Simulation summary

| Crystal | Space group | System | Functional | Remark | Result |
|---|---|---|---|---|---|
| B4 Ca2 Ir5 | Fmmm | Au dopant on an Ir site (site 3 of 3), substitution level 1/15 | TM | - | average DOS within approximately ±0.4 eV of the Fermi level 0.185 states/eV per atom |
| Ir3 Rh2 | I4/mmm | neutral Ir vacancy (next to 8 Ir and 4 Rh), calculated in a cell of 25 atoms | LDA (VWN) | - | average DOS within approximately ±0.4 eV of the Fermi level 1.124 states/eV per atom |
| Pt5CdP | P4/mmm | neutral Cd-on-P antisite, 28-atom cell | GGA-PBEsol | - | average DOS within approximately ±0.4 eV of the Fermi level 0.609 states/eV per atom |
| Cu5 Rh1 | Cmmm | neutral Rh on the Cu site (site 3 of 3), calculated in a cell of 36 atoms | HSE | - | average DOS within approximately ±0.4 eV of the Fermi level 0.335 states/eV per atom |
| Sn3 Ti5 | P6<sub>3</sub>/mcm | Cd dopant on a Sn site, substitution level 1/12 | HISS | - | average DOS within approximately ±0.4 eV of the Fermi level 0.443 states/eV per atom |
| Nb1 Pd2 Si2 W1 | P2<sub>1</sub>/m | - | HSE | - | average DOS within approximately ±0.4 eV of the Fermi level 0.330 states/eV per atom |
| Pt3Au | Cmmm | - | mTASK | - | average DOS within approximately ±0.4 eV of the Fermi level 1.049 states/eV per atom |
| La2Rh3Ge | R-3m | As substituting for Ge, 1 in 4 | HSE | - | average DOS within approximately ±0.4 eV of the Fermi level 0.397 states/eV per atom |
| NbW3Se6Te2 | P3m1 | neutral Nb-on-Te antisite (site 1 of 2), 36-atom cell | r²SCAN+rVV10 | - | average DOS within approximately ±0.4 eV of the Fermi level 0.344 states/eV per atom |
| La438 (La<sub>4</sub>Ni<sub>3</sub>O<sub>8</sub>) | Fmmm | P dopant on an O site (site 1 of 3), substitution level 1/16 | HSE | - | average DOS within approximately ±0.4 eV of the Fermi level 0.061 states/eV per atom; near-E<sub>F</sub> spin polarization 39.99 %; maximum local spin moment 0.986 μB |
| Au7 Pd1 Rh1 | Imm2 | - | GGA-PBEsol | - | average DOS within approximately ±0.4 eV of the Fermi level 0.667 states/eV per atom; excess enthalpy over a mechanical mixture of I4/mmm RhPd<sub>8</sub> and I4/mmm RhAu<sub>8</sub> -22.73 meV/atom |
| S3 Se1 Sn1 Ta1 | P3m1 | - | OFR2 | doubtful | average DOS within approximately ±0.4 eV of the Fermi level 0.296 states/eV per atom |